DFT results

| Compound | Case | Functional | Remark | Energy relative to the bulk β (C2/m) phase and free H2O at 0 K [meV per cation] | Energy of the crystal that it was cut from relative to the bulk β (C2/m) phase [meV per cation] |
|---|---|---|---|---|---|
| free-standing α-Ga₂O₃ in the corundum structure (R3̄c, (011̄2) slab, thickness = 8 cation layers) | 1 adsorbed H₂O per face per 27 Å² surface unit cell, indices based on a 5.0 × 5.0 × 13.4 Å unit cell | r2SCAN+rVV10 | not checked against measurements | 172.2 | -1.3 |